Computed values

Compound & Space group & System & Theory & Remark & Maximum zone-center phonon frequency (no LO-TO splitting) [cm⁻¹] \\
\hline
Cs$_2$AgBr & R3m, rhombohedral & - & GGA-PBEsol & without LO-TO splitting & 78 \\
InGaAsP & P$\bar{4}$m2, tetragonal & uniaxially strained by -0.75% along [001] & GGA-PBEsol & without LO-TO splitting & 339 \\